Task: estimate the PET-OMat-S (machine-learned potential) result for Co2Pt2Ni3 (R-3m).
Answer: frequency of the lowest Γ-point optical mode (negative values denote imaginary frequencies) 43.78 cm^-1

Task: estimate the SevenNet-l3i5 (machine-learned potential) result for Zr3TiSb4 (P3m1).
Answer: frequency of the lowest Γ-point optical mode (negative values denote imaginary frequencies) 75.90 cm^-1

Q: What does PBEsol give for Li1 Rb1 Se1 (No. 129) (-2.4% strain applied along the [100] axis)?
A: The frequency of the lowest Γ-point optical mode (negative values denote imaginary frequencies) is 68.36 cm^-1, the mean high-frequency relative permittivity is 4.229 and the polarization-averaged long-wavelength refractive index is 2.057.

Q: What does EAM (force field) give for Co5 Ni2 (No. 12)?
A: The frequency of the lowest Γ-point optical mode (negative values denote imaginary frequencies) is 138.8 cm^-1.

Task: estimate the PBEsol result for LuMoO4 (I41/amd).
Answer: frequency of the lowest Γ-point optical mode (negative values denote imaginary frequencies) -309.3 cm^-1

Task: estimate the PBEsol result for wurtzite CdO (+2% strain applied along the [11-20] axis).
Answer: frequency of the lowest Γ-point optical mode (negative values denote imaginary frequencies) 55.44 cm^-1

Q: What does MACE-MPA-0 (machine-learned potential) give for Ir1 La1 O6 Sb1 (No. 149)?
A: The frequency of the lowest Γ-point optical mode (negative values denote imaginary frequencies) is 106.3 cm^-1.

Q: What does PBEsol give for Cd2 K1 Li2 Rb1 Te4 (No. 21)?
A: The frequency of the lowest Γ-point optical mode (negative values denote imaginary frequencies) is 37.89 cm^-1, the mean high-frequency relative permittivity is 6.217 and the polarization-averaged long-wavelength refractive index is 2.493.

Q: What does PET-OMat-S (machine-learned potential) give for SrCoNi4 (P-6m2)?
A: The frequency of the lowest Γ-point optical mode (negative values denote imaginary frequencies) is 91.26 cm^-1.

Task: estimate the SevenNet-l3i5 (machine-learned potential) result for Ag1 Pt6 Sc1 (No. 123).
Answer: frequency of the lowest Γ-point optical mode (negative values denote imaginary frequencies) 73.97 cm^-1

Task: estimate the MACE-MPA-0 (machine-learned potential) result for rock-salt CrC (-3% (001) biaxial strain, out-of-plane dimension fixed).
Answer: frequency of the lowest Γ-point optical mode (negative values denote imaginary frequencies) 271.0 cm^-1

Q: What does MACE-MPA-0 (machine-learned potential) give for Be1 Cu2 Ge1 Se4 (No. 40)?
A: The frequency of the lowest Γ-point optical mode (negative values denote imaginary frequencies) is 47.00 cm^-1.

Task: estimate the PBEsol result for Ag1 Nb2 (No. 69).
Answer: frequency of the lowest Γ-point optical mode (negative values denote imaginary frequencies) 73.20 cm^-1

Task: estimate the PBEsol result for Cd1 Sb2 (No. 205).
Answer: frequency of the lowest Γ-point optical mode (negative values denote imaginary frequencies) 16.42 cm^-1

Q: What does rVV10 give for Hf1 Ni2 Zn1 (No. 123)?
A: The frequency of the lowest Γ-point optical mode (negative values denote imaginary frequencies) is 109.0 cm^-1.

Q: What does r2SCAN give for LiNbRuGe (F-43m)?
A: The frequency of the lowest Γ-point optical mode (negative values denote imaginary frequencies) is 192.5 cm^-1.

Q: What does MACE-MPA-0+D3(BJ) (machine-learned potential) give for As3 O2 P1 Te4 (No. 8)?
A: The frequency of the lowest Γ-point optical mode (negative values denote imaginary frequencies) is -49.19 cm^-1.

Task: estimate the PET-MAD-S 1.6 (machine-learned potential) result for Au4 Cu3 (No. 139) (remark: doubtful: it relaxed to a cell whose proportions differ from the given one's by over 8%).
Answer: frequency of the lowest Γ-point optical mode (negative values denote imaginary frequencies) 39.65 cm^-1

Task: estimate the PBEsol result for Ba2 Pd1 Se1 (No. 166).
Answer: frequency of the lowest Γ-point optical mode (negative values denote imaginary frequencies) 65.63 cm^-1

Task: estimate the MACE-MPA-0 (machine-learned potential) result for Al3 Hg1 Ir4 (No. 123) (remark: doubtful: it relaxed to a cell whose proportions differ from the given one's by over 8%).
Answer: frequency of the lowest Γ-point optical mode (negative values denote imaginary frequencies) 74.37 cm^-1

Task: estimate the PBEsol result for Au1 Cu2 Pd6 Sn3 (No. 47).
Answer: frequency of the lowest Γ-point optical mode (negative values denote imaginary frequencies) 54.37 cm^-1

Task: estimate the PET-OMat-S (machine-learned potential) result for W2ZrPd4Ge2Si2 (Immm).
Answer: frequency of the lowest Γ-point optical mode (negative values denote imaginary frequencies) 75.71 cm^-1

Q: What does r2SCAN give for La1 O1 Sc1 (No. 129)?
A: The frequency of the lowest Γ-point optical mode (negative values denote imaginary frequencies) is 46.70 cm^-1.

Task: estimate the PBEsol result for InCo4NiSe8 (F-43m).
Answer: frequency of the lowest Γ-point optical mode (negative values denote imaginary frequencies) 90.87 cm^-1